Computed values

formula & system & theory & remark & result \\
\hline
bare Mo(110) & reaction MoO2Cl2 → MoOCl2* + O* at a full inhibitor layer of 1,3-diisopropylimidazol-2-ylidene (bound by IiPr → C9H15N2* + ½ H2; 2.0 per nm²), 1.54 nm² cell, gas at 10 Pa & transition-state theory on r²SCAN+rVV10 & not checked against measurements; from a constrained structure, not a true saddle; other bonds change too; the adsorbed precursor is ionized, so this holds only at about one per cell; the inhibitors move aside, over an unknown barrier; the product can fall back, so it assumes a further step that takes 1 s; the reference layer relaxed to a lower form; the top may be a constrained point on the way into the layer; with estimated vibrations & log10(net TOF / s⁻¹) at 250 °C, without competing reactions 4.2; log10(net TOF / s⁻¹) at 400 °C, without competing reactions 4.2 \\
hydroxyl-covered hexagonal La2O3(0001) (OH coverage 10.0 nm⁻²) & reaction O-H* + Hf(NMe2)4 → O-Hf(NMe2)3* + HNMe2 (Hf(NMe2)4 = tetrakis(dimethylamido)hafnium) at a full inhibitor layer of butanethiol (bound by BuSH + OH* → C4H9S* + H2O; 5.8 per nm²), 1.20 nm² surface unit cell, gas-phase pressure of 10 Pa & transition-state theory on ωB97M-V//r²SCAN+rVV10 & not checked against measurements; from a constrained structure, not a true saddle; the final products' energy is unknown; the slab has a lower form; the surface has many forms, and lower ones may exist; with estimated vibrations & log10(net TOF / s⁻¹) at 150 °C, without competing reactions -127.9; log10(net TOF / s⁻¹) at 250 °C, without competing reactions -104.9; log10(net TOF / s⁻¹) at 350 °C, without competing reactions -89.4 \\
2×1 reconstruction of Si(100) with one NH2 and one H coadsorbed on each dimer and NH2 at the same end of every dimer in a row & reaction [C4H9S]* + Hf(NMe2)4 → NMe2* + [C4H9S]Hf(NMe2)3 (Hf(NMe2)4 = tetrakis(dimethylamido)hafnium) at a full inhibitor layer of butanethiol (bound by BuSH + NH2* → C4H9S* + NH3; 3.4 per nm²), less one molecule per cell,, 1.18 nm² surface unit cell, gas-phase pressure of 10 Pa & transition-state theory on r²SCAN+rVV10 & not checked against measurements; from a constrained structure, not a true saddle; the separated products may be too high; with estimated vibrations & log10(net TOF / s⁻¹) at 150 °C, without competing reactions -8.5; log10(net TOF / s⁻¹) at 250 °C, without competing reactions -8.2; log10(net TOF / s⁻¹) at 350 °C, without competing reactions -7.9 \\
pristine W(110) & reaction MoO2Cl2 → MoOCl2* + O* at a full inhibitor layer of ethanol (bound by EtOH → C2H5O* + ½ H2; 6.7 per nm²), less one molecule per cell,, 1.48 nm² surface unit cell, gas-phase pressure of 10 Pa & transition-state theory on optB88-vdW//r²SCAN+rVV10 & not checked against measurements; from a constrained structure, not a true saddle; other bonds change too; the adsorbed precursor is ionized, so this holds only at about one per cell; the reference layer relaxed to a lower form; the top may be a constrained point on the way into the layer; the top of the way in, as none of the reaction's own was located; with estimated vibrations & log10(net TOF / s⁻¹) at 250 °C, without competing reactions 4.2; log10(net TOF / s⁻¹) at 400 °C, without competing reactions 4.1; log10(net TOF / s⁻¹) at 550 °C, without competing reactions 3.9 \\
methylated amorphous SiO2 (a model of SiOCH), with 2.8 Si-CH3 and 1.4 OH per nm², carrying the product of O-H* + Mo(MeCp)(CO)2(NO) → O-Mo(CO)2(NO)* + MeCpH & reaction Mo(CO)2(NO)* + H2 → MoH(CO)2(NO)* + H* (with that H on an atom that held the fragment), 1.45 nm² cell, gas at 10 Pa & transition-state theory on optB88-vdW//r²SCAN+rVV10 & not checked against measurements; one patch of a glass that a learned potential made; the product can fall back, so it assumes a further step that takes 1 s; the slab may have a lower form; with estimated vibrations & log10(net TOF / s⁻¹) at 150 °C, without competing reactions -22.0; log10(net TOF / s⁻¹) at 250 °C, without competing reactions -19.9; log10(net TOF / s⁻¹) at 350 °C, without competing reactions -18.6; log10(net TOF / s⁻¹) at 450 °C, without competing reactions -17.6 \\
bare Pt(111) & reaction [C4H7O]* + MoCl5 → Cl* + [C4H7O]MoCl4* at a full inhibitor layer of butanal (bound by butanal → C4H7O* + ½ H2; 5.4 per nm²), 1.67 nm² cell, gas at 10 Pa & transition-state theory on r²SCAN+rVV10 & not checked against measurements; an unconfirmed saddle; the adsorbed precursor is ionized, so this holds only at about one per cell; the product can fall back, so it assumes a further step that takes 1 s; the reference layer relaxed to a lower form; with estimated vibrations & log10(net TOF / s⁻¹) at 250 °C, without competing reactions -16.8; log10(net TOF / s⁻¹) at 400 °C, without competing reactions -16.1; log10(net TOF / s⁻¹) at 550 °C, without competing reactions -15.7 \\
amorphous HfO2 surface with an OH density of 6.7 nm⁻² & reaction C4H7O2* + H2O → nPrCOOH + OH* at a full inhibitor layer of butanoic acid (bound by nPrCOOH + OH* → C4H7O2* + H2O; 5.0 per nm²), 1.19 nm² surface unit cell, gas-phase pressure of 10 Pa & transition-state theory on r²SCAN+rVV10 & this method missed its lab check on layers' densities and losses; an upper limit; one patch of a glass that a learned potential made; the adsorbed product is no minimum; the loss may only thin the layer; the products lie above the transition state; the saddle covers only an earlier part of the step; the saddle may be that of another motion; the top comes before the co-reactant splits; with estimated vibrations & log10(net TOF / s⁻¹) at 150 °C, without competing reactions -7.6; log10(net TOF / s⁻¹) at 250 °C, without competing reactions -4.9; log10(net TOF / s⁻¹) at 350 °C, without competing reactions -3.0; log10(net TOF / s⁻¹) at 450 °C, without competing reactions -1.6 \\
OH-terminated wurtzite ZnO(0001) with a bridging hydroxyl density of 5.6 nm⁻² & reaction Hf(NMe2)4 → Hf(NMe2)3* + NMe2* (Hf(NMe2)4 = tetrakis(dimethylamido)hafnium) at a full inhibitor layer of butanethiol (bound by BuSH + OH* → C4H9S* + H2O; 5.5 per nm²), 1.44 nm² surface unit cell, gas-phase pressure of 10 Pa & transition-state theory on r²SCAN+rVV10 & not checked against measurements; from a constrained structure, not a true saddle; the final products' energy is unknown; the polar slab has an unscreened field; with estimated vibrations & log10(net TOF / s⁻¹) at 150 °C, without competing reactions -117.4; log10(net TOF / s⁻¹) at 250 °C, without competing reactions -96.4; log10(net TOF / s⁻¹) at 350 °C, without competing reactions -82.1 \\
distorted cubic TaN(100), bare & reaction HfCp2Cl2 → Hf(C5H5)Cl2* + C5H5* (HfCp2Cl2 = dichlorobis(cyclopentadienyl)hafnium), 1.54 nm² surface unit cell, gas-phase pressure of 10 Pa & transition-state theory on optB88-vdW//r²SCAN+rVV10 & r2SCAN+rVV10 missed its lab check on sticking probabilities; a higher saddle may lie on the way; a structure isn't fully relaxed; its electronic state is in doubt; the ideal slab's distortion is peculiar to this cell; the product can fall back, so it assumes a further step that takes 1 s; the saddle covers only part of the step; with estimated vibrations & log10(net TOF / s⁻¹) at 150 °C, without competing reactions 3.6; log10(net TOF / s⁻¹) at 250 °C, without competing reactions 3.1; log10(net TOF / s⁻¹) at 350 °C, without competing reactions 2.6; log10(net TOF / s⁻¹) at 450 °C, without competing reactions 2.2 \\
pristine Cu(110) & reaction MoCl5 → MoCl4* + Cl* at a full inhibitor layer of aniline (bound by aniline → C6H6N* + ½ H2; 3.7 per nm²), less one molecule per cell,, 1.08 nm² surface unit cell, gas-phase pressure of 10 Pa & transition-state theory on rev-vdW-DF2//r²SCAN+rVV10 & not checked against measurements; other bonds change too; the inhibitors move aside, over an unknown barrier; the product can fall back, so it assumes a further step that takes 1 s; with estimated vibrations & log10(net TOF / s⁻¹) at 250 °C, without competing reactions -1.0; log10(net TOF / s⁻¹) at 400 °C, without competing reactions -0.6; log10(net TOF / s⁻¹) at 550 °C, without competing reactions -0.4 \\
TiN(111) + 1 ML O (next-layer N sites) + 1/3 ML H (on O) & reaction O-H* + HfCl4 → O-HfCl3* + HCl at a full inhibitor layer of 3-hexyne (bound by hexyne + H* → C6H11*; 3.1 per nm²), less one molecule per cell,, 1.62 nm² surface unit cell, gas-phase pressure of 10 Pa & transition-state theory on optB88-vdW//r²SCAN+rVV10 & not checked against measurements; the top may be a constrained point on the way into the layer; with estimated vibrations & log10(net TOF / s⁻¹) at 150 °C, without competing reactions -0.5; log10(net TOF / s⁻¹) at 250 °C, without competing reactions -0.7; log10(net TOF / s⁻¹) at 350 °C, without competing reactions -0.9 \\
Si0.5Ge0.5(100)-(2×1), with one H on each dimer atom & reaction Ge-H* + MoO2Cl2 → Ge-(MoO2Cl2·H)*, 1.22 nm² cell, gas at 10 Pa & transition-state theory on rev-vdW-DF2//r²SCAN+rVV10 & this method missed its lab check on sticking probabilities; one random arrangement of the alloy; the product can fall back, so it assumes a further step that takes 1 s; with estimated vibrations & log10(net TOF / s⁻¹) at 150 °C, without competing reactions -12.7; log10(net TOF / s⁻¹) at 250 °C, without competing reactions -12.8; log10(net TOF / s⁻¹) at 350 °C, without competing reactions -12.9; log10(net TOF / s⁻¹) at 450 °C, without competing reactions -13.0 \\
amorphous WO3 with 4.1 OH per nm² (a model of tungsten's native oxide), carrying the product of O-H* + Ru(EtCp)(dmpd) → O-Ru(EtCp)* + Hdmpd & reaction Ru(EtCp)* + H2 → RuH* + EtCpH, 1.46 nm² surface unit cell, gas-phase pressure of 10 Pa & transition-state theory on optB88-vdW//r²SCAN+rVV10 & not checked against measurements; a lower path may exist; a structure isn't fully relaxed; one patch of a glass that a learned potential made; the precursor's own reaction is doubtful; the product can fall back, so it assumes a further step that takes 1 s; with estimated vibrations & log10(net TOF / s⁻¹) at 150 °C, without competing reactions -13.0; log10(net TOF / s⁻¹) at 250 °C, without competing reactions -12.7; log10(net TOF / s⁻¹) at 350 °C, without competing reactions -12.5; log10(net TOF / s⁻¹) at 450 °C, without competing reactions -12.4 \\
pristine Ru(0001) & reaction [C4H9S]* + HfCp2Me2 → Me* + [C4H9S]Hf(C5H5)2Me (HfCp2Me2 = bis(cyclopentadienyl)dimethylhafnium) at a full inhibitor layer of butanethiol (bound by BuSH → C4H9S* + ½ H2; 5.7 per nm²), less one molecule per cell,, 1.57 nm² surface unit cell, gas-phase pressure of 10 Pa & transition-state theory on rev-vdW-DF2//r²SCAN+rVV10 & not checked against measurements; a higher saddle may lie on the way; from a constrained structure, not a true saddle; the separated products may be too high; with estimated vibrations & log10(net TOF / s⁻¹) at 150 °C, without competing reactions -32.4; log10(net TOF / s⁻¹) at 250 °C, without competing reactions -26.9; log10(net TOF / s⁻¹) at 350 °C, without competing reactions -23.1 \\
wurtzite CoO(0001) with 5.7 bridging OH per nm² (a model of cobalt's native oxide) & reaction Ru(tmm)(CO)3 → Ru(tmm)(CO)2* + CO (Ru(tmm)(CO)3 = tricarbonyl(trimethylenemethane)ruthenium) at a full inhibitor layer of aniline (bound by aniline + OH* → C6H6N* + H2O; 3.6 per nm²), 1.40 nm² cell, gas at 10 Pa & transition-state theory on optB88-vdW//r²SCAN+rVV10 & not checked against measurements; from a constrained structure, not a true saddle; this method nearly closes the oxide's gap; with estimated vibrations & log10(net TOF / s⁻¹) at 150 °C, without competing reactions -18.6; log10(net TOF / s⁻¹) at 250 °C, without competing reactions -15.1; log10(net TOF / s⁻¹) at 350 °C, without competing reactions -12.8 \\
disordered RuO2 layer on Ru(0001), with 3.8 OH per nm² (a model of ruthenium's native oxide) & reaction MoCl5 → MoCl4* + Cl* at a full inhibitor layer of aniline (bound by aniline + OH* → C6H6N* + H2O; 3.8 per nm²), 1.57 nm² cell, gas at 10 Pa & transition-state theory on rev-vdW-DF2//r²SCAN+rVV10 & not checked against measurements; from a constrained structure, not a true saddle; its electronic state is in doubt; one patch of a glass that a learned potential made; the adsorbed precursor is ionized, so this holds only at about one per cell; the product can fall back, so it assumes a further step that takes 1 s; the top may be a constrained point on the way into the layer; with estimated vibrations & log10(net TOF / s⁻¹) at 250 °C, without competing reactions -10.2; log10(net TOF / s⁻¹) at 400 °C, without competing reactions -11.2; log10(net TOF / s⁻¹) at 550 °C, without competing reactions -11.8 \\
pristine Rh(111) & reaction [C6H5N]H* + Ru(EtCp)2 → [C6H5N]Ru(EtCp)* + EtCpH (Ru(EtCp)2 = bis(ethylcyclopentadienyl)ruthenium) at a full inhibitor layer of aniline (bound by aniline → C6H6N* + ½ H2; 3.0 per nm²), less one molecule per cell,, 0.99 nm² surface unit cell, gas-phase pressure of 10 Pa & transition-state theory on rev-vdW-DF2//r²SCAN+rVV10 & not checked against measurements; an unconfirmed saddle; its electronic state is in doubt; r2SCAN+rVV10's magnetism here may be an artefact; the separated products may be too high; with estimated vibrations & log10(net TOF / s⁻¹) at 150 °C, without competing reactions -17.0; log10(net TOF / s⁻¹) at 250 °C, without competing reactions -14.0; log10(net TOF / s⁻¹) at 350 °C, without competing reactions -11.9 \\
amorphous Si2N2O functionalized with NH2 at 1.7/nm², OH at 3.4/nm² and NH at 3.4/nm² & reaction O-[C3H9Si]* + Hf(NMe2)4 → O-Hf(NMe2)3* + [C3H9Si]NMe2 (Hf(NMe2)4 = tetrakis(dimethylamido)hafnium) at a full inhibitor layer of (dimethylamino)trimethylsilane (bound by SiMe3(NMe2) + H* → SiC3H9* + C2H7N; 2.5 per nm²), less one molecule per cell,, 1.18 nm² surface unit cell, gas-phase pressure of 10 Pa & transition-state theory on rev-vdW-DF2//r²SCAN+rVV10 & not checked against measurements; from a constrained structure, not a true saddle; its edge-sharing tetrahedra may be unusually reactive; one patch of a glass that a learned potential made; the slab has a lower form; with estimated vibrations & log10(net TOF / s⁻¹) at 150 °C, without competing reactions -30.3; log10(net TOF / s⁻¹) at 250 °C, without competing reactions -25.8; log10(net TOF / s⁻¹) at 350 °C, without competing reactions -22.8 \\
Mo native oxide, modeled as a-MoO3 with 4.1 OH/nm² & reaction C4H12NOSi* + H2O → C4H13NOSi + OH* at a full inhibitor layer of bis(dimethylamino)dimethylsilane (bound by SiMe2(NMe2)2 + H* → SiC4H12N* + C2H7N; 2.0 per nm²), 1.46 nm² surface unit cell, gas-phase pressure of 10 Pa & transition-state theory on rev-vdW-DF2//r²SCAN+rVV10 & r2SCAN+rVV10 missed its lab check on layers' densities and losses; from a constrained structure, not a true saddle; one patch of a glass that a learned potential made; with estimated vibrations & log10(net TOF / s⁻¹) at 150 °C, without competing reactions -5.0; log10(net TOF / s⁻¹) at 250 °C, without competing reactions -3.4; log10(net TOF / s⁻¹) at 350 °C, without competing reactions -2.3; log10(net TOF / s⁻¹) at 450 °C, without competing reactions -1.5 \\
a-Si3N4 with 4.3 F/nm² and 4.3 NH/nm² & reaction Ru(EtCp)2 → Ru(EtCp)* + EtCp* (opening one of the surface's Si-N bonds; Ru(EtCp)2 = bis(ethylcyclopentadienyl)ruthenium), 1.16 nm² surface unit cell, gas-phase pressure of 10 Pa & transition-state theory on r²SCAN+rVV10 & this method missed its lab check on sticking probabilities; crowded by its periodic images; its edge-sharing tetrahedra may be unusually reactive; one patch of a glass that a learned potential made; the product can fall back, so it assumes a further step that takes 1 s; the slab has a lower form; with estimated vibrations & log10(net TOF / s⁻¹) at 150 °C, without competing reactions -35.3; log10(net TOF / s⁻¹) at 250 °C, without competing reactions -31.1; log10(net TOF / s⁻¹) at 350 °C, without competing reactions -28.3; log10(net TOF / s⁻¹) at 450 °C, without competing reactions -26.3 \\
amorphous Al2O3 surface with an OH density of 7.2 nm⁻² & reaction [C6H6N]* + WOCl4 → Cl* + [C6H6N]WOCl3 at a full inhibitor layer of aniline (bound by aniline + OH* → C6H6N* + H2O; 4.5 per nm²), less one molecule per cell,, 1.11 nm² surface unit cell, gas-phase pressure of 10 Pa & transition-state theory on rev-vdW-DF2//r²SCAN+rVV10 & not checked against measurements; from a constrained structure, not a true saddle; one patch of a glass that a learned potential made; the slab has a lower form; with estimated vibrations & log10(net TOF / s⁻¹) at 250 °C, without competing reactions -5.0; log10(net TOF / s⁻¹) at 400 °C, without competing reactions -4.1; log10(net TOF / s⁻¹) at 550 °C, without competing reactions -3.4 \\
clean CoSi2(111) surface with Si-Co-Si trilayer termination & reaction MoCl5 → MoCl4* + Cl* at a full inhibitor layer of aniline (bound by aniline → C6H6N* + H*; 3.6 per nm²), less one molecule per cell,, 1.10 nm² surface unit cell, gas-phase pressure of 10 Pa & transition-state theory on r²SCAN+rVV10 & not checked against measurements; from a constrained structure, not a true saddle; with estimated vibrations & log10(net TOF / s⁻¹) at 250 °C, without competing reactions 4.1; log10(net TOF / s⁻¹) at 400 °C, without competing reactions 4.1; log10(net TOF / s⁻¹) at 550 °C, without competing reactions 4.0 \\
amorphous Ta2O5 with 4.7 OH per nm², carrying the product of O-H* + MoOCl4 → O-MoOCl3* + HCl & reaction MoOCl3* + H2 → MoHOCl2* + HCl, 1.27 nm² cell, gas at 10 Pa & transition-state theory on HSE06-D3(BJ)//r²SCAN+rVV10 & not checked against measurements; a lower path may exist; one patch of a glass that a learned potential made; the precursor's own reaction is doubtful; the slab has a lower form & log10(net TOF / s⁻¹) at 150 °C, without competing reactions -9.4; log10(net TOF / s⁻¹) at 250 °C, without competing reactions -7.1; log10(net TOF / s⁻¹) at 350 °C, without competing reactions -5.6; log10(net TOF / s⁻¹) at 450 °C, without competing reactions -4.5 \\